1. magnesium beryllium telluride MgBeTe₂ (I4̄2d, tetragonal), negative charge carriers (e⁻): r2SCAN + SOC 600 K Seebeck coefficient when doped to 1e+18 carriers per cubic centimeter -467 μV/K, 600 K Seebeck coefficient when doped to 1e+19 carriers per cubic centimeter -273 μV/K, 600 K Seebeck coefficient when doped to 1e+20 carriers per cubic centimeter -120 μV/K
2. AsBe₂P₃Si₂ (C2, monoclinic): DFT (r2SCAN) (remark: signs depend on the cell's orientation) e14 -0.09 C m⁻², e16 0.14 C m⁻², e21 0.17 C m⁻², e22 0.03 C m⁻², e23 -0.11 C m⁻², e25 -0.11 C m⁻²
3. barium strontium tin oxide Ba₄SrSn₅O₁₅ (P4/mmm, tetragonal), negative charge carriers (e⁻): r2SCAN + SOC 900 K Seebeck coefficient when doped to 1e+18 carriers per cubic centimeter -431 μV/K, 900 K Seebeck coefficient when doped to 1e+19 carriers per cubic centimeter -238 μV/K, 900 K Seebeck coefficient when doped to 1e+20 carriers per cubic centimeter -79 μV/K
4. magnesium scandium rhodium oxide MgScRhO₄ (Imma, orthorhombic), valence-band holes: r2SCAN + SOC 600 K Seebeck coefficient when doped to 1e+18 carriers per cubic centimeter 678 μV/K, 600 K Seebeck coefficient when doped to 1e+19 carriers per cubic centimeter 480 μV/K, 600 K Seebeck coefficient when doped to 1e+20 carriers per cubic centimeter 286 μV/K, 600 K Seebeck coefficient when doped to 1e+21 carriers per cubic centimeter 128 μV/K
5. AgCuGeHgS₄ (I4̄, tetragonal): DFT (r2SCAN) average phonon frequency 182 cm⁻¹, Debye temperature from the first moment of the phonon density of states 349 K, largest gap in the phonon spectrum 43 cm⁻¹, ZPE 33.8 meV per atom, specific heat at constant volume at 298 K 0.320 J/g·K
6. GeMgO₁₂S₃ (R3c, rhombohedral): DFT (r2SCAN) maximum e33 over all directions 0.20 C m⁻², maximum longitudinal piezoelectric coefficient d33* 3.0 pC/N, maximum shear piezoelectric charge constant 5.6 pC/N, magnitude of the piezoelectric charge constant under hydrostatic pressure 0.3 pC/N, highest longitudinal piezoelectric coefficient g 53.2 mV m/N, max. thickness-mode k² 0.7 %
7. AgGaSSe (Cc, monoclinic): r2SCAN + SOC intrinsic S at T = 600 K (DOS scattering model) -987 μV/K, intrinsic S at T = 900 K (DOS scattering model) -645 μV/K
8. D03 Ta₃W: DFT (r2SCAN) temperature coefficient of resistivity at 300 K 0.35 % per K, ρ(77 K) 1.8 micro-ohm cm, electrical resistivity ρ at 300 K of a 8 nm wire oriented along the most favourable of the three axes 17 micro-ohm cm, current-weighted carrier mean free path ℓ (300 K) 5.4 nm, Drude relaxation time at 300 K 6.7 fs, electronic thermal conductivity from the Wiedemann–Franz law at 300 K 71 W m⁻¹ K⁻¹
9. lithium magnesium ruthenium hydride LiMg₂RuH₇ (P6₃/mmc, hexagonal), valence-band holes: r2SCAN + SOC (remark: The holes are so heavy that they may hop rather than move in bands, which the calculation assumes) 300 K Seebeck coefficient when doped to 1e+18 carriers per cubic centimeter 766 μV/K, 300 K Seebeck coefficient when doped to 1e+19 carriers per cubic centimeter 567 μV/K, 300 K Seebeck coefficient when doped to 1e+20 carriers per cubic centimeter 370 μV/K, 300 K Seebeck coefficient when doped to 1e+21 carriers per cubic centimeter 180 μV/K
10. Cu₃NbS₂Se₂ (Cmm2, orthorhombic): DFT (r2SCAN) (remark: signs depend on the cell's orientation) linear EO (Pockels) coefficient r51 -0.94 pm/V, linear EO (Pockels) coefficient r13 -0.80 pm/V, linear EO (Pockels) coefficient r23 0.75 pm/V, linear EO (Pockels) coefficient r42 0.69 pm/V, linear EO (Pockels) coefficient r33 0.63 pm/V
11. Th(NO₃)₂(OH)₂·2H₂O (C2/c, monoclinic), negative charge carriers (e⁻): r2SCAN + SOC (remark: The electrons are so heavy that they may hop rather than move in bands, which the calculation assumes) 900 K Seebeck coefficient when doped to 1e+18 carriers per cubic centimeter -783 μV/K, 900 K Seebeck coefficient when doped to 1e+19 carriers per cubic centimeter -584 μV/K, 900 K Seebeck coefficient when doped to 1e+20 carriers per cubic centimeter -386 μV/K, 900 K Seebeck coefficient when doped to 1e+21 carriers per cubic centimeter -187 μV/K
12. AgInO₈Se₂ (R3̄, rhombohedral): hybrid DFT (HSE06) high-frequency relative permittivity 3.22, n 1.79, n_max − n_min 0.013, below-bandgap Fresnel reflectance 0.081, electronic part of the polarisability (αel) 16.2 Å³ per formula unit